Q: What does r²SCAN give for Ga2S3 in I4cm?
A: The shear modulus is 18 GPa and the Young's modulus is 44 GPa.